DFT results

MoCu2Al (Cmmm)
functional: r²SCAN
density of states within about 0.4 eV of the Fermi level: 0.282 states/eV per atom
highest zone-centre vibration of the computed cell: 373.5 cm⁻¹

HfN (P63/mmc)
functional: r2SCAN+SOC
density of states within about 0.4 eV of the Fermi level: 0.234 states/eV per atom